| compound | space group | theory | r2SCAN gap with SOC [eV] | measured |
|---|---|---|---|---|
| LaReCdH6 | No. 216 | r2SCAN with spin–orbit coupling | 1.85 | - |
| Rb$_{2}$Na$_{2}$HgAs$_{2}$ | No. 166 | r2SCAN with spin–orbit coupling | 0.88 | - |
| Tl3MoO3F3 | R3 | r2SCAN with spin–orbit coupling | 3.17 | - |
| RbAg2IrCl6 | R-3 | r2SCAN with spin–orbit coupling | 2.40 | - |
| Ba6ZrS8 | Fm-3m | r2SCAN with spin–orbit coupling | 2.56 | - |
| C$_{12}$H$_{8}$Br$_{2}$O$_{2}$S | No. 15 | r2SCAN with spin–orbit coupling | 3.59 | - |
| PbSnS$_{2}$ | No. 26 | r2SCAN with spin–orbit coupling | 0.64 | PbSnS2 (Pnma): optical gap 1.05 eV |
| C13H14O3 | P-1 | r2SCAN with spin–orbit coupling | 3.11 | - |
| Ba2YGaS5 | P-1 | r2SCAN with spin–orbit coupling | 2.42 | - |
| LiV$_{3}$O$_{8}$ | No. 11 | r2SCAN with spin–orbit coupling | 1.89 | - |
| RaZrV2O8 | P-3m1 | r2SCAN with spin–orbit coupling | 3.43 | - |
| C$_{10}$H$_{7}$F$_{2}$MnO$_{2}$ | No. 2 | r2SCAN with spin–orbit coupling | 3.29 | - |
| Cs$_{3}$Au$_{3}$Bi$_{2}$ | No. 166 | r2SCAN with spin–orbit coupling | 1.10 | - |
| BaSrYNbO$_{6}$ | No. 16 | r2SCAN with spin–orbit coupling | 3.58 | - |
| C10H8Br2N2Zn | P-1 | r2SCAN with spin–orbit coupling | 2.71 | - |
| C$_{12}$H$_{15}$Cl$_{2}$O$_{4}$P | No. 4 | r2SCAN with spin–orbit coupling | 4.27 | - |
| ordered Rb$_{0.5}$K$_{1.5}$TeO$_{3}$ | No. 150 | r2SCAN with spin–orbit coupling | 3.80 | - |
| Zn(H2PO2)2 | Pmma | r2SCAN with spin–orbit coupling | 4.71 | - |
| CaGe$_{3}$Cl$_{8}$ | No. 8 | r2SCAN with spin–orbit coupling | 2.45 | - |
| K$_{2}$BiUO$_{6}$ | No. 83 | r2SCAN with spin–orbit coupling | 1.03 | - |
| C$_{12}$H$_{10}$O$_{12}$Pb$_{3}$ | No. 15 | r2SCAN with spin–orbit coupling | 4.07 | - |
| K$_{2}$GeSeS$_{2}$ | No. 12 | r2SCAN with spin–orbit coupling | 2.14 | - |
| Rb$_{3}$Y$_{3}$SnS$_{8}$ | No. 166 | r2SCAN with spin–orbit coupling | 1.05 | - |
| CsRb2AgS2 | Pnnm | r2SCAN with spin–orbit coupling | 2.73 | - |
| BaZnSn2S6 | C2/c | r2SCAN with spin–orbit coupling | 1.73 | - |
| Li2AgPS4 | Pmn21 | r2SCAN with spin–orbit coupling | 2.88 | - |
| K$_{2}$CaCl$_{6}$ | No. 12 | r2SCAN with spin–orbit coupling | 3.03 | - |
| CaAgBiS$_{3}$ | No. 11 | r2SCAN with spin–orbit coupling | 0.81 | - |
| TlAgMg$_{2}$F$_{6}$ | No. 225 | r2SCAN with spin–orbit coupling | 3.10 | - |
| Ba$_{2}$GeO$_{4}$ | No. 33 | r2SCAN with spin–orbit coupling | 4.88 | - |
| CsCrUO$_{6}$(OH)·H$_{2}$O | No. 14 | r2SCAN with spin–orbit coupling | 2.18 | - |
| Tl2PtCl6 (thallium platinum chloride) | Fm-3m | r2SCAN with spin–orbit coupling | 1.63 | - |